Calculated properties

* SiO2-capped Si0.75Ge0.25(110) pseudomorphically strained to silicon, Si dangling bond (backed by three O) with B in place of the Si (charge 0; 4.1 Å into the amorphous SiO2 from the interface; nearest its centre are B at 0.0 Å, O at 1.4 Å and O at 1.4 Å) in a stack: PBEsol on HSE06 geometries (remark: atoms' shifts narrowly missed their lab check; one small model of the interface) initial-state O 1s binding-energy shift caused by the defect (one atom 4.0 Å from the defect's centre) -0.01 eV
* amorphous SiO2 capped with amorphous HfO2, interstitial O (charge 0; 0.3 Å into the amorphous HfO2 from the interface; nearest its centre are O at 0.0 Å, O at 1.4 Å and Si at 1.7 Å) in a stack: PBEsol on HSE06 geometries (remark: atoms' shifts narrowly missed their lab check; one small model of the interface; a lower structure may be missing) initial-state O 1s binding-energy shift caused by the defect (one atom 1.4 Å from the defect's centre) 1.45 eV, initial-state Si 2p binding-energy shift caused by the defect (one atom 1.7 Å from the defect's centre) 0.14 eV, initial-state Hf 4f binding-energy shift caused by the defect (one atom 2.2 Å from the defect's centre) -0.43 eV, initial-state O 1s binding-energy shift caused by the defect (one atom 2.5 Å from the defect's centre) 0.03 eV, initial-state O 1s binding-energy shift caused by the defect (one atom 2.6 Å from the defect's centre) -0.20 eV, initial-state O 1s binding-energy shift caused by the defect (one atom 2.7 Å from the defect's centre) 0.07 eV
* SiO2 on the polar faces of 4H-SiC (model 4), regular C-C bond with added F (charge +1; 0.2 Å into the 4H-SiC from the interface at the Si face (0001) of 4H-SiC; nearest its centre are C at 1.0 Å, C at 1.6 Å and C at 1.9 Å) in a stack: PBEsol on HSE06 geometries (remark: atoms' shifts narrowly missed their lab check; one small model of the interface; the passivant doesn't stay bonded at the defect; a bond of the stack has broken; the named bond stays whole, and another breaks) initial-state O 1s binding-energy shift caused by the defect (one atom 3.0 Å from the defect's centre) 0.43 eV, initial-state O 1s binding-energy shift caused by the defect (one atom 3.1 Å from the defect's centre, the lower in value of 2 sorts there) 0.39 eV, initial-state O 1s binding-energy shift caused by the defect (one atom 3.1 Å from the defect's centre, the higher in value of 2 sorts there) 0.93 eV, initial-state Si 2p binding-energy shift caused by the defect (one atom 3.3 Å from the defect's centre, the lower in value of 2 sorts there) 0.57 eV, initial-state Si 2p binding-energy shift caused by the defect (one atom 3.3 Å from the defect's centre, the higher in value of 2 sorts there) 0.81 eV, initial-state Si 2p binding-energy shift caused by the defect (one atom 3.5 Å from the defect's centre) 0.81 eV
* HfO2/SiO2 on Si(001), O vacancy (charge 0; 2.5 Å into the amorphous SiO2 from the Si/SiO2 interface at the channel's lower face; nearest its centre are O at 2.0 Å, O at 2.4 Å and Si at 2.6 Å) in a stack: PBEsol on HSE06 geometries (remark: atoms' shifts narrowly missed their lab check; one small model of the interface; atoms move off their sites) initial-state O 1s binding-energy shift caused by the defect (one atom 3.4 Å from the defect's centre) -0.05 eV, initial-state Si 2p binding-energy shift caused by the defect (one atom 3.4 Å from the defect's centre, the lower in value of 2 sorts there) -0.20 eV, initial-state Si 2p binding-energy shift caused by the defect (one atom 3.4 Å from the defect's centre, the higher in value of 2 sorts there) 0.02 eV, initial-state O 1s binding-energy shift caused by the defect (one atom 3.8 Å from the defect's centre) 0.03 eV
* amorphous InGaZnO4 capped with amorphous Al2O3, C on O's site with added H (charge +7; 2.8 Å into the amorphous InGaZnO4 from the interface; nearest its centre are O at 1.7 Å, O at 1.7 Å and H at 1.8 Å) in a stack: PBEsol on HSE06 geometries (remark: atoms' shifts narrowly missed their lab check; one small model of the interface; includes a wider rearrangement of the stack; an unsure alignment; atoms move off their sites) initial-state O 1s binding-energy shift caused by the defect (one atom 3.4 Å from the defect's centre, the higher in value of 2 sorts there) 1.84 eV, initial-state Zn 2p binding-energy shift caused by the defect (one atom 3.5 Å from the defect's centre) 0.55 eV, initial-state O 1s binding-energy shift caused by the defect (one atom 4.0 Å from the defect's centre) 1.02 eV, initial-state In 3d binding-energy shift caused by the defect (one atom 4.1 Å from the defect's centre) 0.76 eV, initial-state O 1s binding-energy shift caused by the defect (one atom 4.3 Å from the defect's centre) 0.54 eV
* amorphous In3GaZn2O8 capped with amorphous Al2O3, In vacancy with added 2 H (charge -1; 2.0 Å into the amorphous In3GaZn2O8 from the interface; nearest its centre are H at 1.2 Å, H at 1.3 Å and O at 1.9 Å) in a stack: PBEsol on HSE06 geometries (remark: atoms' shifts narrowly missed their lab check; one small model of the interface) initial-state O 1s binding-energy shift caused by the defect (one atom 1.9 Å from the defect's centre) 0.43 eV, initial-state O 1s binding-energy shift caused by the defect (one atom 2.0 Å from the defect's centre) 0.13 eV, initial-state O 1s binding-energy shift caused by the defect (one atom 2.3 Å from the defect's centre) -0.81 eV, initial-state O 1s binding-energy shift caused by the defect (one atom 2.4 Å from the defect's centre) -0.90 eV, initial-state O 1s binding-energy shift caused by the defect (one atom 2.7 Å from the defect's centre) -0.90 eV, initial-state Zn 2p binding-energy shift caused by the defect (one atom 3.0 Å from the defect's centre) -0.43 eV
* a-HfO2 between two TaN(001) contacts (4.8 extra O/nm²), O vacancy (2.0 Å into the amorphous HfO2 from the electrode's outer plane; nearest its centre are N at 0.1 Å, Ta at 1.9 Å and Hf at 2.1 Å) in a stack: PBEsol on r2SCAN geometries (remark: atoms' shifts narrowly missed their lab check; one small model of the interface; the stack has a lower, rebuilt form; includes a wider rearrangement of the stack; atoms move off their sites) initial-state O 1s binding-energy shift caused by the defect (one atom 2.7 Å from the defect's centre) 0.04 eV, initial-state O 1s binding-energy shift caused by the defect (one atom 2.8 Å from the defect's centre, the lower in value of 2 sorts there) 0.16 eV, initial-state O 1s binding-energy shift caused by the defect (one atom 2.8 Å from the defect's centre, the higher in value of 2 sorts there) 0.26 eV, initial-state O 1s binding-energy shift caused by the defect (one atom 2.9 Å from the defect's centre) 0.04 eV, initial-state O 1s binding-energy shift caused by the defect (one atom 3.0 Å from the defect's centre) 0.08 eV, initial-state Hf 4f binding-energy shift caused by the defect (one atom 3.0 Å from the defect's centre, the lower in value of 2 sorts there) 0.04 eV
* monoclinic HfO2(010) between W(110) electrodes, O vacancy (4.4 Å into the monoclinic HfO2(010) from the electrode's outer plane; nearest its centre are O at 2.0 Å, Hf at 2.3 Å and Hf at 2.4 Å) in a stack: PBEsol on r2SCAN geometries (remark: atoms' shifts narrowly missed their lab check; one small model of the interface; a lower structure may be missing) initial-state O 1s binding-energy shift caused by the defect (one atom 2.0 Å from the defect's centre) 0.38 eV, initial-state Hf 4f binding-energy shift caused by the defect (one atom 2.3 Å from the defect's centre) 0.18 eV, initial-state Hf 4f binding-energy shift caused by the defect (one atom 2.4 Å from the defect's centre) 0.15 eV, initial-state Hf 4f binding-energy shift caused by the defect (one atom 2.6 Å from the defect's centre) 0.00 eV, initial-state O 1s binding-energy shift caused by the defect (one atom 2.6 Å from the defect's centre) 0.37 eV, initial-state O 1s binding-energy shift caused by the defect (mean over 2 atoms 2.7 Å from the defect's centre) 0.17 eV